NbMo7 [R-3m], neutral vacant Mo site (site 3 of 3), in the molybdenum-rich limit, using a cell of 32 atoms | PET-MAD-S 1.6 (machine-learned potential) | defect formation enthalpy ΔHf 3.00 eV
V4Ni2P3, (010) film, approximately 10 Å in thickness, {10-10}-oriented in the parent hexagonal frame, tungsten in place of the outermost vanadium | HSEsol | DOS within ~0.2 eV of EF 0.367 states/eV per atom
Pt5SSe5Te4 [P3m1] | r²SCAN-L | DOS within ~0.4 eV of EF 0.319 states/eV per atom
Ba2Ir2SO3 [Pm] | r²SCAN | average volume per atom 19.2 Å^3/atom
rhombohedral BaTiO3 [R3m] | HSE06 | calculated largest energy gap near the Fermi level 4.107 eV | calculated E_gap (HOMO-LUMO) 4.107 eV [expt.: BaTiO3 (tetragonal, P4mm): band gap 3.3 eV]
CdZn3O4 [Pmn21], Ag substituting for Cd, 1 in every 4 substituted | HSE06 | calculated E_gap (HOMO-LUMO) 1.096 eV | total magnetic moment per cell 1 μ_B | largest local magnetic moment (spin contribution) 0.389 μ_B
Ga5PAs4 [Imm2] | HSE06@PBE | calculated lowest direct bandgap 1.496 eV [expt.: GaP0.2As0.8 (alloy, F-43m): band gap 1.67 eV (polycrystal, 1e+17 carriers per cm³, 300 K, direct, electroreflectance)]
BiAsSe [Pnma], Te substituting for As, 1 in 8 | HSEsol | DOS within ~0.4 eV of EF 0.165 states/eV per atom
Au2Zn3Sn2 [P63/mmc], Ga substituting for Au (11-fold site), 1 in every 12 substituted | optB88-vdW (remark: doubtful: it includes the strain energy of another functional's geometry) | substitutional energy 0.85 eV
1T-CrSe2 | mTASK | DOS within ~0.4 eV of EF 0.446 states/eV per atom | DOS spin polarization near EF 43.48 % | largest local magnetic moment (spin contribution) 3.239 μ_B
PaCl4(110) [I41/amd], film 11.7 angstroms in thickness | HISS | EA 4.81 eV
In3GaAl4Sb8 [Pm], neutral vacant Sb site (site 3 of 8), 32-atom simulation cell | r²SCAN | average outward displacement of the defect's nearest neighbors -0.276 Å | max. displacement of host atoms 0.795 Å
BaCu2P2 [P4/nmm], (100) surface, 6.3 Å film | r²SCAN+D3(BJ) | DOS within ~0.2 eV of EF 0.487 states/eV per atom
Ni2AgIn2, (0001) film, thickness: approx. 10 Å, indexing: ordered cell, substitution: Pd for outermost In | HSEsol+SOC | calculated band-gap energy 0.00 eV
ZrAuGe2 [C2/m], neutral Au antisite on the Ge site (next to 4 Au and 4 Zr), 32-atom simulation cell | HSEsol | DOS within ~0.4 eV of EF 0.345 states/eV per atom
Zr2O [Pnnm] | r²SCAN | bulk modulus B0 165 GPa
Hf4FeNiAs2 [Pm] | r²SCAN | DOS within ~0.4 eV of EF 0.624 states/eV per atom
CoAgCu5(11-20) [R3m], film 6.5 angstroms in thickness | EAM (force field) | surface energy per unit area 1.55 J/m^2
HoCoGe2 [Cmcm], (001) surface, 4.1 Å film | GGA-PBEsol | largest local magnetic moment (spin contribution) 3.473 μ_B
MgCd2Hg2Se5 [I-4m2] | WC | arithmetic mean of the Voigt and Reuss shear moduli 13.43 GPa | Hill Young's modulus EH 37.06 GPa | stiffness matrix element C11 74.02 GPa | stiffness matrix element C12 34.30 GPa | stiffness matrix element C13 46.10 GPa
HfTaGe(100) [P4/nmm], film 9.5 angstroms in thickness | r²SCAN+SOC | DOS within ~0.2 eV of EF 0.773 states/eV per atom
MnAl2(010) [Fddd], film 7.9 angstroms in thickness | GGA-PBEsol | calculated band-gap energy 0.00 eV
Al5AsSe4 [Immm] | GGA-PBEsol | elastic Debye temperature θD 345.4 K
La3Pd6Zn2Al, (10-10) film, about 10 Å thick (on the ordered crystal's own axes), with Sc for the outermost La | r²SCAN (remark: doubtful: the cells may differ in a second way, such as a distortion that only some of them made, so their differences needn't come from the stated change) | DOS within ~0.2 eV of EF 0.438 states/eV per atom